First-principles data

Task: estimate the r²SCAN+rVV10 result for cubic Co3O4(110)/mullite-type Bi2Al4O9(100).
Answer: work of separation 1.13 J/m², shortest distance across 1.87 Å and interface dipole 0.763 eV

Q: What does r²SCAN+rVV10 give for Sb(0001)/Al-terminated V2AlC(0001)?
A: The work of separation is 0.900 J/m², the work of adhesion (at most twice the metal's surface energy) is 0.601 J/m², the contact angle is 0 degrees and the spacing is 2.42 Å.